## IrTi4Al5 (space group P4/mmm)
r²SCAN results
mean atomic volume: 15.7 Å3/atom

## Ni3Cd (space group No. 25)
GGA-PBEsol results
mean atomic volume: 12.5 Å3/atom

## Hf3NbO8 (space group No. 65), under uniaxial strain of +1% in the [001] direction
GGA-PBEsol results
mean atomic volume: 10.6 Å3/atom

## In3GaS4 (space group P3m1)
rev-vdW-DF2 results
directionally averaged hole effective mass (harmonic mean): 0.246 m₀

## MgLa2SiO6 (space group No. 148), (0001) biaxial strain, ε∥ = -3.6%, ε⊥ = 0
HSE results
calculated band-gap energy: 5.22 eV

## V2WNb2 (space group No. 166)
HSE results
formation enthalpy: 0.02 eV per atom

## LaTaP2 (space group No. 166)
r2SCAN-L results
mean atomic volume: 20.5 Å3/atom

## MnCr6Al6 (space group No. 71)
PET-OMat-S (machine-learned potential) results
remark: without LO-TO splitting
highest Γ-point phonon frequency: 415 cm^-1

## Pb2CdSnSe2S2 (space group No. 6)
HSE results
remark: doubtful: it includes the strain energy of another functional's geometry
formation enthalpy: -0.50 eV per atom

## Ta3Mn2Ag (space group P4/mmm), on the lattice of Hf3Mn2Ag
rev-vdW-DF2 results
electronic DOS in a window of about ±0.2 eV centered on the Fermi energy: 0.848 states/eV per atom

## Ti4ZrFe5 (space group No. 123), lattice parameters set to Hf4ZrFe5 values
r²SCAN results
remark: doubtful
electronic DOS in a window of about ±0.2 eV centered on the Fermi energy: 0.868 states/eV per atom
degree of spin polarisation around EF: -36.84 %
maximum local spin moment: 2.655 Bohr magnetons

## LiGe2P3 (space group Imm2)
HSE results
K0: 61 GPa

## Co2Cu3Fe3 (space group No. 6)
PET-OMat-S (machine-learned potential) results
isotropic shear modulus μ (Hill approximation): 53.64 GPa
Hill Young's modulus EH: 144.7 GPa
ν (Hill average): 0.349
longitudinal wave velocity of the polycrystalline aggregate: 5.200 km/s
transverse sound velocity vt of the polycrystalline aggregate: 2.503 km/s
Debye temperature from elastic constants: 370.7 K

## NaAg2ScCl6 (space group No. 146)
GGA-PBEsol results
calculated band-gap energy: 2.49 eV

## Ba3MoO6 (space group No. 12)
PET-MAD-S 1.6 (machine-learned potential) results
isotropic shear modulus μ (Hill approximation): 25.16 GPa
Hill Young's modulus EH: 69.50 GPa
ν (Hill average): 0.381
longitudinal wave velocity of the polycrystalline aggregate: 4.694 km/s
transverse sound velocity vt of the polycrystalline aggregate: 2.057 km/s
Debye temperature from elastic constants: 269.6 K

## Ba3Sr2CaPd3Ag3 (space group No. 5), -1% (100) biaxial strain
rev-vdW-DF2 results
electronic DOS in a window of about ±0.4 eV centered on the Fermi energy: 0.507 states/eV per atom

## Na2PbSnO4 (space group No. 187)
MACE-MPA-0 (machine-learned potential) results
lowest optical phonon frequency at Γ (imaginary shown as negative): 46.24 cm^-1

## Cs2PbHgCl6 (space group No. 225), under uniaxial strain of -3.6% in the [111] direction
r²SCAN results
calculated Eg (direct): 2.513 eV

## InSb2Se4 (space group No. 8), Cm ordered phase
r2SCAN+D3(BJ) results
electronic DOS in a window of about ±0.4 eV centered on the Fermi energy: 0.241 states/eV per atom
E_rel (reference: C2/m ordering, 40% unlike pairs): -9.464 meV atom⁻¹

## CdAt2 (space group I-42d)
GGA-PBEsol results
lowest optical phonon frequency at Γ (imaginary shown as negative): 23.33 cm^-1
average high-frequency dielectric constant: 5.817
zero-frequency electronic refractive index (directional average): 2.412

## Mg4ZnSe5 (space group No. 160)
r²SCAN results
formation enthalpy: -1.34 eV per atom

## C2H6Hg (space group No. 14), under 1.5 GPa
HSE06+D3 results
calculated band-gap energy: 4.99 eV

## PdLi8 (space group No. 139)
r²SCAN results
remark: doubtful
a-axis length: 8.810 Å
lattice constant c: 4.023 Å
average nearest-neighbour interatomic distance: 2.732 Å

## CoPt6Ni (space group P4/mmm)
HSE results
remark: doubtful: it includes the strain energy of another functional's geometry
formation enthalpy: -0.30 eV per atom

## urea (CH4N2O), under 1 GPa
LDA results
CBM effective mass: 0.78 m₀

## Pd3Cd (space group No. 194)
HISS results
mean atomic volume: 16.0 Å3/atom

## LiMgFeO3 (space group No. 44), under uniaxial strain of -0.75% in the [001] direction
PBEsol+DMFT results
largest lasting magnetic moment of any d shell in the paramagnetic regime: 4.702 Bohr magnetons
largest instantaneous d-shell magnetic moment: 4.728 Bohr magnetons

## NbMo5 (space group No. 65)
PET-OMat-S (machine-learned potential) results
K0: 236 GPa

## CoNi3 (space group No. 187), +0.5% (0001) biaxial strain
r2SCAN+rVV10 results
magnetic moment per atom: 1.03 μ_B/atom
measured: unstrained Co0.25Ni0.75 (alloy, fcc, Fm-3m): saturation moment per atom = 0.876 μB (298 K)

## Ti4FeAu3 (space group No. 123)
LDA results
electronic DOS in a window of about ±0.2 eV centered on the Fermi energy: 1.175 states/eV per atom

## UIrGa5 (space group No. 123), under uniaxial strain of +1.5% in the [100] direction
SevenNet-0 (machine-learned potential) results
strain energy per atom: 1.262 meV atom⁻¹
uniaxial stress (+ tensile, − compressive): 1.492 GPa

## ZrTi3Co2Pb2 (space group Pm)
r²SCAN results
remark: doubtful: two programs disagree under PBEsol
extinction coefficient at 589 nm: 3.054